* Pnma LaAsTe(001) on Pnnm OsSb2(010): r2SCAN+rVV10 work of separation W_sep 0.80 J/m2, minimum distance across the interface d_min 2.85 Å, dipole-induced potential shift at the interface -1.05 eV